* VK2RbO4 (space group Pnma): r2SCAN self-trapping energy of the hole polaron 0.62 eV, self-trapped hole level depth 1.51 eV
* LiPa3O8 (space group P-6): r2SCAN self-trapping energy of the hole polaron 0.23 eV, self-trapped hole level depth 1.68 eV
* Rb10K9In(N3)20 (space group P1): r²SCAN+rVV10 self-trapping energy of the hole polaron 1.21 eV, self-trapped hole level depth 2.45 eV
* SnSr2GeO6 (space group I4/m): r2SCAN self-trapping energy of the hole polaron 0.30 eV, self-trapped hole level depth 1.25 eV
* In2Si2O7 (space group C2/m): r2SCAN self-trapping energy of the hole polaron 0.91 eV, self-trapped hole level depth 2.25 eV
* NbCsBAsO6 (space group Pna21): r2SCAN self-trapping energy of the hole polaron 0.83 eV, self-trapped hole level depth 2.03 eV
* perovskite GaYO3 (space group Pnma): r2SCAN self-trapping energy of the hole polaron 0.55 eV, self-trapped hole level depth 1.81 eV
* Cd2Mg2OF6 (space group Fd-3m): r²SCAN+rVV10 self-trapping energy of the hole polaron 0.73 eV, self-trapped hole level depth 1.90 eV